Simulation summary

CaO₂ (calcium dioxide) (#33) (absolute temperature 300 K) was studied in DFT-r2SCAN, where its median free path (heat carriers) equals 15 nm, its median speed (heat carriers) equals 3.6 km/s and its median lifetime (heat carriers) equals 4.0 ps.

Within r2SCAN+rVV10, C₈H₄CuN₂O₄ (#62) is found to have a vibrational free energy (50 K) of 169 meV/atom, a vibrational free energy (100 K) of 168 meV/atom, a vibrational free energy (200 K) of 162 meV/atom, a vibrational free energy (298 K) of 151 meV/atom, a vibrational free energy (600 K) of 96 meV/atom and a vibrational free energy (1000 K) of -18 meV/atom.

Holes in Ag9BS6 (P1) was studied in r2SCAN with spin–orbit coupling (remark: The undoped crystal's own electrons and holes change the coefficient by 10 μV/K or more up to 10¹⁸ per cm³ at 600 K and up to 10¹⁹ at 900 K, and the second set's often at heavier doping and lower temperature too. Those values, of which some even have their sign reversed, hang on the gap, and on giving electrons and holes the same relaxation time. r2SCAN usually makes a gap too narrow. HSE06 gives these bands a gap of 1.17 eV), where its highest power factor over relaxation time (300 K) equals 11 ×10¹⁰ W/(m K² s), its highest power factor over relaxation time (600 K) equals 22 ×10¹⁰ W/(m K² s) and its highest power factor over relaxation time (900 K) equals 28 ×10¹⁰ W/(m K² s).

Within DFT-r2SCAN, Sc₂TiO₅ (#62) is found to have a rms displacement at 298 K (Sc, a) of 0.078 Å, a rms displacement at 298 K (Sc, b) of 0.079 Å, a rms displacement at 298 K (Sc, c) of 0.103 Å, a rms displacement at 298 K (Ti, a) of 0.071 Å, a rms displacement at 298 K (Ti, b) of 0.053 Å and a rms displacement at 298 K (Ti, c) of 0.079 Å.